First-principles data

| Crystal | Symmetry | Case | Theory | Result |
|---|---|---|---|---|
| SrY₂Sn₉ | #123 | Sn-site Sb (site 1 of 4), 1 in 18 | r²SCAN+SOC | average DOS within approximately ±0.4 eV of the Fermi level 0.474 states/eV per atom |
| MgScPd₄Sn₂ | #166 | neutral Sn vacancy defect, 32-atom cell | GAM | average DOS within approximately ±0.4 eV of the Fermi level 0.440 states/eV per atom |
| WOBr₂I₂ | #12 | Br-site S, 10% S | optB86b-vdW | average DOS within approximately ±0.4 eV of the Fermi level 0.329 states/eV per atom |
| 2H Cu₃Al martensite | - | Al-site Bi, 1 in 8 | PBEsol | average DOS within approximately ±0.4 eV of the Fermi level 0.304 states/eV per atom |
| Mg₁₄MnBi | #187 | Mg-site Ca (next to 2 Bi and 10 Mg), 1 in 42 | r²SCAN | average DOS within approximately ±0.4 eV of the Fermi level 0.436 states/eV per atom; spin polarisation of the electronic states near the Fermi level -15.42 %; net spin magnetic moment per cell 12.58 Bohr magnetons; maximum local spin moment 4.400 Bohr magnetons |
| Ba4LaSn3O12 | Im-3m | - | optPBE-vdW | average DOS within approximately ±0.4 eV of the Fermi level 0.619 states/eV per atom |
| Ti₄GeC₂Bi | #187 | - | revTPSS | average DOS within approximately ±0.4 eV of the Fermi level 0.604 states/eV per atom |
| W₇Mo | #166 | Mo-site Nb, 1 in 4 | vdW-DF3-opt1 | average DOS within approximately ±0.4 eV of the Fermi level 0.538 states/eV per atom |